DFT results

Q: What does DFT-r2SCAN give for Ti8Co2PdSb4 (#5)?
A: The density of states within about 0.4 eV of the Fermi energy is 0.855 states/eV per atom.